Calculated properties

Calculations on Al(N(CH3)2)(C2H5)2* on Al-terminated Al3Ta(110) with rev-vdW-DF2 (remark: some starts fell apart, so it may be short-lived) yield an intramolecular Al–N bond length of the adsorbed species of 2.00 angstrom and a max. C-N bond length (adsorbate) of 1.48 angstrom.
With rev-vdW-DF2, we obtain for Al(Me-amd)(C2H5)2 adsorbed on Al/Ir-terminated IrAl(110) (Me-amd: N,N'-dimethylacetamidinate) an intramolecular Al–N bond length of the adsorbed species of 2.04 angstrom and a max. C-N bond length (adsorbate) of 1.48 angstrom.